* gaseous AlF2Cl⁻, doublet, anion of: chlorodifluoroaluminium: ωB97X-D3(BJ) charge on the Al atom from Hirshfeld population analysis (HPA) 0.16 e, Hirshfeld charge per F atom -0.38 e, charge on the Cl atom from Hirshfeld population analysis (HPA) -0.39 e, unpaired spin population on aluminum from Hirshfeld analysis 0.82, Hirshfeld spin population on each F atom 0.05, unpaired spin population on chlorine from Hirshfeld analysis 0.08
* a free-standing (110) film of 6 cation layers cut from tetragonal (P42/nmc) HfO2, indexed on a 3.6 × 3.6 × 5.2 Å cell, with 2 × (O replaced by 2 F) on each face per 26 Å² cell: r²SCAN+rVV10 (remark: not checked against measurements; it may have no barrier to the lower form; only metastable) mean QTAIM charge of the cations in cation plane 1 from the surface (top and bottom averaged) 2.76 e, mean QTAIM charge of the cations in cation plane 2 from the surface (top and bottom averaged) 2.67 e, mean QTAIM charge of the cations in cation plane 3 from the surface (top and bottom averaged) 2.67 e
* two-dimensional GeSe monolayer with the SnS-type lattice, biaxially strained by -1%, polar distortion removed, polar-phase cell retained: r²SCAN+rVV10 (remark: not checked against measurements; the gap closes away from the polar form, so it's sensitive to the k-mesh) E − E_polar 503.46 meV per 4-atom cell
* gas-phase reaction GeBr2 → GeBr + Br: a collision-limit estimate on CCSD(T)//PBE0-D3(BJ) (remark: not checked against measurements) log10 of the upper limit to the high-pressure-limit rate constant (s⁻¹) at 200 °C -20.4, log10 of the upper limit to the high-pressure-limit rate constant (s⁻¹) at 300 °C -14.1, log10 of the upper limit to the high-pressure-limit rate constant (s⁻¹) at 400 °C -9.7
* CH2OH* -> CHOH* + H* on IrSi(011) with Si termination, in the b < a < c setting: rev-vdW-DF2 (remark: not checked against measurements) surface reaction energy ΔE, each adsorbate in its own cell 0.16 eV
* O_i in a-In-Ga-O (In:Ga = 2:1), where, in charge state 0, a peroxide bond joins an O with 2.12 and 2.19 Å bonds to In and an O with 2.22, 2.25 and 2.35 Å bonds to In: HISS (remark: a learned potential made the glass; not checked against measurements, and a related check on crystals missed; a single hole may be bound too weakly; one site in one model) (0/-) CTL below the CBM 0.30 eV, (-/2-) CTL below the CBM 2.05 eV, (0/-) CTL above the VBM 3.19 eV, (-/2-) CTL above the VBM 1.44 eV
* bare ruthenium(0001), reaction [C2H2N3]H* + Ru(EtCp)2 → [C2H2N3]Ru(EtCp)* + EtCpH (Ru(EtCp)2 = bis(ethylcyclopentadienyl)ruthenium) at a full inhibitor layer of 1,2,4-triazole (bound by triazole → C2H3N3*; 3.8 per nm²), 1.57 nm² surface unit cell: r²SCAN+rVV10 QTAIM charge of the reacting N atom at the transition state -1.26 e, QTAIM charge of the reacting H atom at the transition state 0.26 e, QTAIM charge of the reacting Ru atom at the transition state 0.82 e, QTAIM charge of the reacting C atom at the transition state -0.12 e
* amorphous multicomponent oxide with In, Ga and Zn cations in a mole ratio of 1:2:1, Zn atom (bonded to 4 O at 1.85 to 2.05 Å), no defects, quench #4: r2SCAN (remark: such values missed their lab check; a learned potential made the glass; the sign means little, as η is near 1) ⁶⁷Zn quadrupolar coupling constant C_Q 22.9 MHz, η (EFG) 0.96